PbAt$_{2}$ (#186) by GAM => hole effective mass m$_{h}$* harmonically averaged over directions 0.565 mₑ